DFT-r2SCAN predicts that delafossite-type copper tantalum nitride has a hole mass (in the ab plane) of 0.34 m_e and a hole mass (along c) of 0.60 m_e. DFT-r2SCAN gives triclinic Sr₂Cu(SeO₃)₃ (space group P1̄) a hole mass (at 13° from a) of 17 m_e and a hole mass (at 37° from the normal to the ab plane) of 28 m_e. r2SCAN+rVV10 gives triclinic ScSe₂Br₂ (space group P1̄) a hole mass (at 5° from c) of 2.1 m_e, a hole mass (at 13° from a) of 9.8 m_e and a hole mass (at 10° from the normal to the ac plane) of 24 m_e. r2SCAN+rVV10 gives tetragonal Hg₂SiTe₄ (space group I4̄2m) a hole mass (in the ab plane) of 0.52 m_e and a hole mass (along c) of 0.58 m_e. DFT-r2SCAN predicts that triclinic CuSeO₄·H₂O (space group P1̄) has a hole mass (at 9° from b) of 4.3 m_e and a hole mass (at 9° from [101]) of 13 m_e. DFT-r2SCAN gives orthorhombic IrAsSe (space group Pca2₁) a hole mass (along a) of 0.55 m_e, a hole mass (along c) of 0.61 m_e and a hole mass (along b) of 0.64 m_e. r2SCAN+U gives monoclinic Y₂CoMnO₆ (space group P2₁/c) a hole mass (at 16° from c) of 2.8 m_e, a hole mass (along b) of 3.6 m_e and a hole mass (at 16° from the normal to the bc plane) of 4.0 m_e. DFT-r2SCAN gives Ba8Hf3Sb4O24 (space group I4/mmm) a hole mass (in the ab plane) of 2.1 m_e and a hole mass (along c) of 31 m_e. r2SCAN+rVV10 gives monoclinic C₆H₁₄ClNO₆ (space group P2₁) a hole mass (normal to the bc plane) of 9.6 m_e. r2SCAN+rVV10 predicts that triclinic C₁₂H₁₂Br₃N₂Sb (space group P1̄) has a hole mass (at 19° from b) of 3.5 m_e, a hole mass (at 24° from [1−10]) of 6.6 m_e and a hole mass (at 5° from the normal to the ab plane) of 27 m_e. DFT-r2SCAN gives trigonal LiBa₂TcH₆ (space group P3̄m1) a hole mass (in the ab plane) of 6.4 m_e and a hole mass (along c) of 18 m_e. DFT-r2SCAN gives orthorhombic PbB₂S₄ (space group Cccm) a hole mass (along a) of 0.42 m_e, a hole mass (along c) of 0.49 m_e and a hole mass (along b) of 2.7 m_e. r2SCAN+rVV10 predicts that Ag2SnSeS2 (space group Cmc21) has a hole mass (along c) of 0.63 m_e, a hole mass (along b) of 1.1 m_e and a hole mass (along a) of 2.9 m_e. r2SCAN+rVV10 gives monoclinic C₁₈H₁₀Br₂N₂O₄ (space group P2₁/c) a hole mass (along c) of 2.1 m_e and a hole mass (along b) of 5.4 m_e. r2SCAN+rVV10 predicts that monoclinic C₈H₁₃NO₆ (space group P2₁) has a hole mass (along b) of 12 m_e. r2SCAN+rVV10 predicts that orthorhombic Pd₂Te₃ (space group Cmcm) has a hole mass (along c) of 0.50 m_e, a hole mass (along b) of 0.97 m_e and a hole mass (along a) of 2.0 m_e. r2SCAN+U predicts that trigonal HoCrTeO₆ (space group P3̄1c) has a hole mass (in the ab plane) of 4.0 m_e and a hole mass (along c) of 5.6 m_e. r2SCAN+rVV10 predicts that orthorhombic Na₄BaCl₆ (space group Cmcm) has a hole mass (along b) of 3.1 m_e, a hole mass (along a) of 4.4 m_e and a hole mass (along c) of 5.4 m_e. DFT-r2SCAN gives monoclinic Gd₃Lu₁₃O₂₄ (space group C2) a hole mass (along b) of 4.1 m_e, a hole mass (at 5° from a) of 4.2 m_e and a hole mass (at 5° from the normal to the ab plane) of 4.8 m_e. DFT-r2SCAN predicts that orthorhombic potassium lead hexanitrocuprate(II) (space group Fmmm) has a hole mass (along c) of 0.58 m_e, a hole mass (along b) of 3.7 m_e and a hole mass (along a) of 6.4 m_e. DFT-r2SCAN predicts that hexagonal SRO (space group P6₃mc) has a hole mass (in the ab plane) of 4.2 m_e and a hole mass (along c) of 1.2 m_e. DFT-r2SCAN predicts that monoclinic CuBeF₅ (space group C2/c) has a hole mass (at 4° from [10−1]) of 4.2 m_e, a hole mass (at 3° from [101]) of 8.9 m_e and a hole mass (along b) of 22 m_e. r2SCAN+rVV10 predicts that orthorhombic La₂Te₂S (space group Ibam) has a hole mass (along c) of 0.20 m_e, a hole mass (along a) of 0.86 m_e and a hole mass (along b) of 1.2 m_e. r2SCAN+rVV10 predicts that orthorhombic K₂NaI₃ (space group Immm) has a hole mass (along a) of 1.5 m_e, a hole mass (along b) of 2.4 m_e and a hole mass (along c) of 3.2 m_e.